DFT results

With optB88-vdW//rev-vdW-DF2, we obtain for Ir(cyclo[CH2CHCHCHCHCH])(MeCp) adsorbed on Ir(211) (remark: the same calculation in rev-vdW-DF2 missed its lab check; a pose with a barely broken bond is lower; some starts fell apart, so it may be short-lived) an E$_f$ [reference phases: Ir(s), CH$_4$(g), H$_2$(g)] of 8.35 eV. Calculations on oxygen interstitial (O_i) in a-In-Ga-Zn-O with In:Ga:Zn = 2:1:1 (at a site where it rests at charge 0 as a peroxide ion, with O bonded to Zn at 2.09 Å, Zn at 2.13 Å, In at 2.36 Å, and O bonded to Ga at 1.95 Å, Zn at 2.08 Å, In at 2.36 Å, Fermi level at the conduction band minimum, against ½O2) with DD-PBE0 (remark: a learned potential made the glass; not checked against measurements, and a related check on crystals missed; a single hole may be bound too weakly; one site in one model; includes a lasting rearrangement of the glass) yield a formation energy of the defect in the -1 charge state of 0.09 eV.